Simulation summary

crystal	symmetry	case	functional	remark	result
GeSi8C	R3m	-	BEEF-vdW	-	D(E) averaged from about 0.2 eV below to about 0.2 eV above E<sub>F</sub> 0.041 states/eV per atom
lanthanum scandium indium nitride LaSc<sub>2</sub>InN<sub>4</sub>	I4/mmm, No. 139	cell parameters taken from YSc<sub>2</sub>InN<sub>4</sub>	vdW-DF	-	D(E) averaged from about 0.2 eV below to about 0.2 eV above E<sub>F</sub> 0.188 states/eV per atom
CaAlYZn	P4mm	-	LAK	-	D(E) averaged from about 0.2 eV below to about 0.2 eV above E<sub>F</sub> 0.483 states/eV per atom; average v<sub>F</sub> 4.670 10⁵ m/s
CrB-type nickel monoboride	-	-	PBEsol	-	D(E) averaged from about 0.2 eV below to about 0.2 eV above E<sub>F</sub> 0.285 states/eV per atom; average v<sub>F</sub> 4.540 10⁵ m/s
intermetallic CuAl	Pm-3m, No. 221	+1.6% equibiaxial strain in (001)	HSE06	-	D(E) averaged from about 0.2 eV below to about 0.2 eV above E<sub>F</sub> 0.267 states/eV per atom; average v<sub>F</sub> 9.395 10⁵ m/s; direction-averaged in-plane stress σ<sub>ip</sub> (positive for tension) -0.109 GPa
indium tin sulfide In<sub>4</sub>SnS<sub>3</sub>	I4/mmm, No. 139	-	HSE06	-	D(E) averaged from about 0.2 eV below to about 0.2 eV above E<sub>F</sub> 0.228 states/eV per atom
intermetallic ZrRuNiMg	F-43m, No. 216	-	PBEsol	-	D(E) averaged from about 0.2 eV below to about 0.2 eV above E<sub>F</sub> 0.364 states/eV per atom; average v<sub>F</sub> 3.470 10⁵ m/s; isotropic shear modulus μ (Hill approximation) 61.98 GPa; VRH-averaged elastic modulus E 163.4 GPa; elastic stiffness coefficient c<sub>11</sub> 214.3 GPa; elastic stiffness coefficient c<sub>12</sub> 117.3 GPa
tin iron germanide SnFe<sub>3</sub>Ge<sub>2</sub>	P6/mmm, No. 191	-	r²SCAN+SOC	-	D(E) averaged from about 0.2 eV below to about 0.2 eV above E<sub>F</sub> 0.535 states/eV per atom; maximum local spin moment 2.373 μ_B; largest absolute orbital contribution to an atom's magnetic moment 0.056 μ_B
RuB (ruthenium monoboride)	P-6m2, No. 187	-	SOGGA	-	D(E) averaged from about 0.2 eV below to about 0.2 eV above E<sub>F</sub> 0.263 states/eV per atom; average v<sub>F</sub> 6.827 10⁵ m/s
rock salt scandium monoselenide	Fm-3m, No. 225	-1% equibiaxial strain in (001)	PBEsol	-	D(E) averaged from about 0.2 eV below to about 0.2 eV above E<sub>F</sub> 0.575 states/eV per atom; average v<sub>F</sub> 6.805 10⁵ m/s; strain energy E<sub>s</sub> 3.147 meV per atom; direction-averaged in-plane stress σ<sub>ip</sub> (positive for tension) -2.649 GPa
Ti3Ru3GeSi2	P-62m	-	optB86b-vdW	-	D(E) averaged from about 0.2 eV below to about 0.2 eV above E<sub>F</sub> 0.591 states/eV per atom
intermetallic ZrPtGa	P6<sub>3</sub>/mmc, No. 194	-	LDA	-	D(E) averaged from about 0.2 eV below to about 0.2 eV above E<sub>F</sub> 0.520 states/eV per atom
tin telluride Sn<sub>4</sub>Te<sub>5</sub>	I4/m, No. 87	-	HSE06	-	D(E) averaged from about 0.2 eV below to about 0.2 eV above E<sub>F</sub> 0.519 states/eV per atom; isotropic shear modulus μ (Hill approximation) 11.61 GPa; VRH-averaged elastic modulus E 31.30 GPa; elastic stiffness coefficient c<sub>11</sub> 58.05 GPa; elastic stiffness coefficient c<sub>12</sub> 15.64 GPa; elastic stiffness coefficient c<sub>13</sub> 23.47 GPa
AgScZr2	P4mm	-	HSE06	-	D(E) averaged from about 0.2 eV below to about 0.2 eV above E<sub>F</sub> 1.123 states/eV per atom; average v<sub>F</sub> 2.480 10⁵ m/s
intermetallic HfTiSn	I4mm, No. 107	-	PBEsol	-	D(E) averaged from about 0.2 eV below to about 0.2 eV above E<sub>F</sub> 0.800 states/eV per atom; average v<sub>F</sub> 2.299 10⁵ m/s; elastic stiffness coefficient c<sub>11</sub> 136.6 GPa; elastic stiffness coefficient c<sub>12</sub> 140.3 GPa; elastic stiffness coefficient c<sub>13</sub> 87.28 GPa; elastic stiffness coefficient c<sub>33</sub> 193.1 GPa
indium vanadium selenide InVSe<sub>2</sub>	P-6m2, No. 187	applied [0001]–[1-100] shear of +1.5%	HSE06	-	D(E) averaged from about 0.2 eV below to about 0.2 eV above E<sub>F</sub> 0.392 states/eV per atom; average v<sub>F</sub> 4.612 10⁵ m/s; strain energy E<sub>s</sub> 0.219 meV per atom; shear stress τ 0.217 GPa
SrMgPdGe2	I-4m2	+4.5% shear strain between [100] and [001]	r²SCAN	-	D(E) averaged from about 0.2 eV below to about 0.2 eV above E<sub>F</sub> 0.307 states/eV per atom; strain energy E<sub>s</sub> 6.804 meV per atom; shear stress τ 2.307 GPa
Sc3Pd2Cu	P4/mmm	-	rev-vdW-DF2	doubtful: the average over energy may be far from the value at the Fermi level itself, and can even change the other way	D(E) averaged from about 0.2 eV below to about 0.2 eV above E<sub>F</sub> 0.761 states/eV per atom
intermetallic ScPtPdIn	F-43m, No. 216	-2.4% equibiaxial strain in (111)	LDA	-	D(E) averaged from about 0.2 eV below to about 0.2 eV above E<sub>F</sub> 0.473 states/eV per atom; average v<sub>F</sub> 6.587 10⁵ m/s
intermetallic Ta<sub>2</sub>MnRu	Fm-3m, No. 225	-	WC	-	D(E) averaged from about 0.2 eV below to about 0.2 eV above E<sub>F</sub> 1.036 states/eV per atom; average v<sub>F</sub> 2.912 10⁵ m/s
intermetallic Sc<sub>2</sub>MoAl<sub>2</sub>Ga	C2/m, No. 12	applied [010]–[100] shear of +5.4%	WC	-	D(E) averaged from about 0.2 eV below to about 0.2 eV above E<sub>F</sub> 0.776 states/eV per atom
Ti4GaO2S	P-6m2	-	PBEsol	-	D(E) averaged from about 0.2 eV below to about 0.2 eV above E<sub>F</sub> 0.751 states/eV per atom; isotropic shear modulus μ (Hill approximation) 86.60 GPa; VRH-averaged elastic modulus E 223.5 GPa; elastic stiffness coefficient c<sub>11</sub> 259.8 GPa; elastic stiffness coefficient c<sub>12</sub> 107.1 GPa; elastic stiffness coefficient c<sub>13</sub> 147.9 GPa
intermetallic Hf<sub>5</sub>Ni<sub>3</sub>	P4/mmm, No. 123	-	PBEsol	-	D(E) averaged from about 0.2 eV below to about 0.2 eV above E<sub>F</sub> 0.905 states/eV per atom; isotropic shear modulus μ (Hill approximation) 53.94 GPa; VRH-averaged elastic modulus E 144.0 GPa; elastic stiffness coefficient c<sub>11</sub> 233.7 GPa; elastic stiffness coefficient c<sub>12</sub> 97.56 GPa; elastic stiffness coefficient c<sub>13</sub> 113.8 GPa
Zr3Ti3Ge2As	P-62m	+2% biaxial strain in the (0001) plane, other dimensions held	r²SCAN	-	D(E) averaged from about 0.2 eV below to about 0.2 eV above E<sub>F</sub> 0.373 states/eV per atom; strain energy E<sub>s</sub> 14.10 meV per atom; direction-averaged in-plane stress σ<sub>ip</sub> (positive for tension) 6.075 GPa
indium gallium aluminum phosphide InGa<sub>2</sub>AlP<sub>4</sub>	C2/m, No. 12	cell parameters taken from InGa<sub>2</sub>AlAs<sub>4</sub>	r²SCAN	-	D(E) averaged from about 0.2 eV below to about 0.2 eV above E<sub>F</sub> 0.317 states/eV per atom
scandium zinc indium silicide Sc<sub>3</sub>ZnIn<sub>3</sub>Si<sub>2</sub>	P-62m, No. 189	-	BEEF-vdW	-	D(E) averaged from about 0.2 eV below to about 0.2 eV above E<sub>F</sub> 0.606 states/eV per atom
tantalum tungsten molybdenum phosphide TaW<sub>2</sub>MoP<sub>4</sub>	P3m1, No. 156	-	optB86b-vdW	-	D(E) averaged from about 0.2 eV below to about 0.2 eV above E<sub>F</sub> 0.444 states/eV per atom
intermetallic TiGaAl<sub>2</sub>	I4/mmm, No. 139	-	r²SCAN-L	-	D(E) averaged from about 0.2 eV below to about 0.2 eV above E<sub>F</sub> 0.396 states/eV per atom; average v<sub>F</sub> 5.215 10⁵ m/s
platinum nickel silicide PtNiSi	P3m1, No. 156	-	WC	-	D(E) averaged from about 0.2 eV below to about 0.2 eV above E<sub>F</sub> 0.381 states/eV per atom
intermetallic NiAl<sub>2</sub>	P2<sub>1</sub>/m, No. 11	-	r²SCAN+rVV10	-	D(E) averaged from about 0.2 eV below to about 0.2 eV above E<sub>F</sub> 0.429 states/eV per atom; direction-averaged Drude plasma frequency 4.532 eV; ⟨ρλ⟩ (orientational average) 12.79 10⁻¹⁶ Ω m²
intermetallic Mg<sub>4</sub>AuAl	I422, No. 97	-	LDA	-	D(E) averaged from about 0.2 eV below to about 0.2 eV above E<sub>F</sub> 0.385 states/eV per atom
MoSi2-type Au<sub>2</sub>Al	-	+1% equibiaxial strain in (110)	r²SCAN	-	D(E) averaged from about 0.2 eV below to about 0.2 eV above E<sub>F</sub> 0.222 states/eV per atom; average v<sub>F</sub> 12.33 10⁵ m/s; strain energy E<sub>s</sub> 1.844 meV per atom; direction-averaged in-plane stress σ<sub>ip</sub> (positive for tension) 1.702 GPa